DFT results

DFT (r2SCAN) gives the Sn-for-Ge substitution at plane 2, site 4 (2 Ge + 2 Si coordination) in a-Ni₀.₅₀(Si,Ge)0.50-on-Si₀.₅Ge₀.₅ contact sample 2 a dopant-induced volume change of 5.59 Å3, an E_res after dopant removal of -0.0012 eV and an absolute residual volume change after dopant removal of 0.36 Å3.

the mean of r²SCAN and BEEF-vdW predicts that atomic oxygen on a Ni monolayer on Cu/Ni(111) at a strain of +1% has a ΔE_ads(O, θ = 1/4 ML) of -2.62 eV, an adsorption energy E_ads of the O added between 1/4 and 1/2 ML of -1.60 eV and a swap energy of the two topmost layers of the oxygen-covered surface of 0.40 eV per atom.

BEEF-vdW (VASP) gives oxygen on Re(0001), after 8 L of O2 at 400 K a chemisorption energy of the last oxygen atoms added of -2.98 eV and an adsorption energy averaged over all adsorbed O atoms of -3.24 eV.

HSE06 + SOC predicts that P_Si at the a-Ti₀.₅₀(Si,Ge)0.50/Si₀.₅Ge₀.₅ contact (sample 3, plane 3, site 1, neighbours: 2 Ge, 2 Si) has a segregation energy with respect to a bulk site of -0.98 eV and a shift in the Schottky barrier for electrons of -0.371 eV.